{"compound": "AlN(0001), with NH2 on three in four of the top Al atoms and NH3 on the rest", "system": "Cl atom (in ClF, which has no bond to the surface; bonded to F; accepting 2 H bonds from N) of reacted ClF3 (split into ClF2 (with no bond to the surface) and F (on H)), coverage 1.00 per nm²", "method": "r2SCAN ΔSCF on r2SCAN+rVV10 geometries", "remark": "not checked against measurements; the slab has an unscreened polarization field; other products may be lower", "ΔBE_initial(Cl 2p3/2) vs. Cl bonded to 3 F in ClF3(g) [eV]": -6.73}
{"compound": "bare Ta(110)", "system": "Cl atom (in AlCl2; bonded to Al) of the adsorbed product of the step AlCl3 → AlCl2* + Cl*, coverage 0.81 per nm²", "method": "r2SCAN ΔSCF on r2SCAN+rVV10 geometries", "remark": "not checked against measurements; the product may have lower forms", "Cl 2p3/2 BE shift, initial-state part (adsorbate-free surface WF added, reference: Cl bonded to Al in gas-phase AlCl3) [eV]": -0.58}
{"compound": "clean monoclinic ZrO2(-111) slab", "system": "Cl atom (in Cl5W; bonded to W, and to Zr of the surface; one of 2 alike) of reacted WCl6 (split into Cl5W (on O and Zr) and Cl (on Zr)), coverage 0.75 per nm²", "method": "r2SCAN ΔSCF on r2SCAN+rVV10 geometries", "remark": "not checked against measurements; other products may be lower", "ΔBE_initial(Cl 2p3/2) vs. Cl bonded to W in WCl6(g) [eV]": -0.31}